{"compound": "YCr6Sn2Ge4", "space_group": "#191", "method": "PBEsol", "density [g/cm3]": 7.98, "decomposition energy (negative if stable) [meV per atom]": 114, "density of states at the Fermi level [per eV per atom]": 0.79}
{"compound": "Al5BiP4", "space_group": "#25", "method": "r²SCAN+rVV10", "volume [A^3/atom]": 21.5}
{"compound": "FeCo3", "space_group": "P4/mmm", "method": "r2SCAN", "bulk modulus [GPa]": 199}
{"compound": "CuPO3", "space_group": "#28", "method": "r2SCAN", "magnetization M [μ_B/atom]": 0.00}
{"compound": "ThMnSiTe", "space_group": "#59", "method": "r²SCAN+rVV10", "density [g/cm3]": 7.19, "energy of cohesion [eV atom⁻¹]": 4.95, "density of states at the Fermi level [per eV per atom]": 0.111}
{"compound": "HfV4O6", "space_group": "#62", "system": "transition: Néel", "method": "HSE06 fit to orders, Monte Carlo", "T_N (HSE06, fit to magnetic configurations) [K]": 538}
{"compound": "Ca5GeP2", "space_group": "#57", "method": "r2SCAN", "magnetization M [μ_B/atom]": 0.00}
{"compound": "Al2Ti3O5", "space_group": "#51", "method": "r²SCAN+U", "volume [A^3/atom]": 10.5}
{"compound": "Ge3As2Te6", "space_group": "#166", "method": "vdW-DF3-opt2", "magnetization M [μ_B/atom]": 0.00}
{"compound": "Cr2Cd2C", "space_group": "P-3m1", "method": "r2SCAN", "bulk modulus [GPa]": 101}
{"compound": "In2SbTe2", "space_group": "Cm", "method": "r²SCAN+rVV10", "formation energy from the elements [eV atom⁻¹]": -0.28}
{"compound": "CaZnHf2N4", "space_group": "#164", "method": "r2SCAN", "magnetization M [μ_B/atom]": 0.00}